DFT results

Formula; Space group; System; Theory; Remark; Harmonic average of the effective mass of holes over crystal directions [m_e]
KCuH2O2; C2, monoclinic; external pressure of 2.5 GPa; PW91; doubtful; 5.091
ordered W0.75Mo0.25S2; Imm2, orthorhombic; -; optB88-vdW; -; 0.713